Calculated properties

formula & symmetry & theory & remark & minimum optical phonon frequency ω$_{min}$ at the Γ point (imaginary modes negative) [cm⁻¹] \\
\hline
N2 Nb1 Ta1 & P$\bar{6}$m2 & PBE & - & 175.5 \\
As1 Ga1 In1 N1 & P3m1 & PET-OMAD-S (machine-learned potential) & - & 65.16 \\
Zr2Ti2NbN5 & C2/m & MACE-MPA-0 (machine-learned potential) & - & 99.17 \\
Hg5 Se4 Te1 & I$\bar{4}$m2 & MACE-MPA-0 (machine-learned potential) & - & 20.54 \\
Co1 Fe1 Mn2 & Immm & MEAM (force field) & - & 75.89 \\
Al2 Ga1 In2 Sb5 & Imm2 & PET-MAD-S 1.6+D3(BJ) (machine-learned potential) & - & 39.18 \\
Mn1 Sb2 Ti1 & P$\bar{3}$m1 & PBE & - & 126.9 \\
B1 In1 P1 Sb1 & P3m1 & PET-OMat-S+D3(BJ) (machine-learned potential) & - & 63.51 \\
beta-Sn$_{3}$N$_{4}$ & P6$_{3}$/m & PBEsol & doubtful & 31.78 \\
C2 Ge1 Si3 & Cc & PET-OMat-S (machine-learned potential) & - & 143.9 \\
As1 Ga1 P2 & Cm & PET-OMat-S+D3(BJ) (machine-learned potential) & - & 70.01 \\
Pt2GeSi & Pmn21 & SevenNet-0 (machine-learned potential) & - & 11.84 \\